DFT results

According to HSE06, the point defect v_{In} in ZnGaInO4 (space group No. 10) (Ga and Zn ordered in rows, charge -2, spin 1/2, on the In site with 6 O at a mean 2.19 Å, about Cs symmetry, nucleus: In with 6 O at 2.11 to 2.29 Å, 3.97 Å from the atom with the most spin, mean of 2 alike) (remark: the isotropic part lacks core polarization) has a principal ¹¹⁵In hyperfine value (smallest in size) of -2.48 MHz, a principal ¹¹⁵In hyperfine value (middle in size) of -3.18 MHz and a principal ¹¹⁵In hyperfine value (largest in size) of -3.26 MHz.

According to HSE06, the point defect Na_{In} in bixbyite In2O3 (space group No. 206) (charge -1, spin 1/2, on the In site with 6 O at a mean 2.18 Å, about C1 symmetry, nucleus: In with 6 O at 2.13 to 2.25 Å, 2.22 Å from the atom with the most spin) (remark: this charge is never the stable one; the isotropic part lacks core polarization) has a principal ¹¹⁵In hyperfine value (smallest in size) of -68.1 MHz, a principal ¹¹⁵In hyperfine value (middle in size) of -69.9 MHz and a principal ¹¹⁵In hyperfine value (largest in size) of -76.5 MHz.